Calculations on KIn2Cl3 (Immm) with DFT-LDA (remark: doubtful) yield a hole effective mass (harmonic mean over directions) of 0.544 m_e. With DFT-LDA, we obtain for AlSrLi3Te4 (No. 215) (-2% equibiaxial strain in (001)) a hole effective mass (harmonic mean over directions) of 0.670 m_e, a strain energy Es of 3.732 meV/atom and a ⟨σ∥⟩ (tension positive) of -1.018 GPa. Calculations on ordered CuGa0.5Al0.5O2 (No. 12) with GGA-PBEsol (remark: doubtful) yield a hole effective mass (harmonic mean over directions) of 1.844 m_e. Calculations on ordered Sn0.25Ge0.5Si0.25O2 (No. 44) (under 12 GPa) with DFT-LDA yield a hole effective mass (harmonic mean over directions) of 1.229 m_e.